Simulation summary

Pb2CuPuO8 in C2/m; r²SCAN+U; 6d orbital population per Pu atom (occupied states) 1.6; occupied Pu 6d band centre relative to the VBM -3.96 eV; 5f orbital population per Pu atom (occupied states) 4.8; occupied Pu 5f band centre relative to the VBM -1.85 eV; 2p orbital population per O atom (occupied states) 4.7; occupied O 2p band centre relative to the VBM -2.79 eV
Ca₃Ce₂ThAs₆ in C2/m, no. 12; r²SCAN+rVV10; formation energy relative to the convex hull 1 meV/atom; cohesive energy Ec 4.88 eV atom⁻¹; density 5.63 g/cc; spin-orbit-corrected formation energy per atom -1.544 eV atom⁻¹
C₈H₈BrNOTe in C2/c, no. 15; r²SCAN+rVV10; formation energy relative to the convex hull 320 meV/atom; cohesive energy Ec 4.65 eV atom⁻¹; density 2.44 g/cc; spin-orbit-corrected formation energy per atom -0.051 eV atom⁻¹
Y2TiPt2In3 in Amm2; r²SCAN; CIELAB lightness 82; CIELAB red-green coordinate a* -1; CIELAB yellow-blue coordinate b* 4; chroma (C*ab) 4
hexagonal MnNiGe in P63/mmc; r²SCAN; 4p orbital population per Ge atom (occupied states) 3.3; Ge 4p-band center vs. EF (occupied states) -4.37 eV
PaNCl in Pmmn, no. 59; r²SCAN+rVV10; calculated bandgap 0.23 eV
Co₂SiP in P2₁/c, no. 14; r²SCAN; ⟨V_Bader⟩(Co) 10.6 Å3; ⟨V_Bader⟩(Si) 11.2 Å3; ⟨V_Bader⟩(P) 12.8 Å3
Cs₃Sm₃NpS₈ in R-3m, no. 166; r²SCAN+rVV10; in-plane electron effective mass m*ab 2.8 m0
YPd7Ga2 in I4/mmm; r²SCAN; heat of formation -0.69 eV atom⁻¹
MnAl₂Sb₂(PO₄)₆ in P2₁/c, no. 14; r²SCAN+U; m*_DOS (electrons) 0.70 m0; effective density of states for electrons at T = 300 K 1.5e+19 cm⁻³; CB1–CB2 separation within the CBM spin channel 0.10 eV; separation between Ec↑ and Ec↓ 0.01 eV; hole eff. mass 2.9 m0; hole DOS mass mdh 2.1 m0
ScPt₃Zn₂ in P4/mmm, no. 123; r²SCAN; Fermi-level density of states 0.30 per eV per atom
Li2V2O3(PO4)2 in P21212; r²SCAN shifted to the HSE06 gap; refractive index extrapolated to infinite wavelength 1.87; electronic dielectric constant 3.50; index of refraction at 589 nm 1.95; birefringence in the long-wavelength limit 0.103; birefringence (λ = 589 nm) 0.161; reciprocal dispersive power 13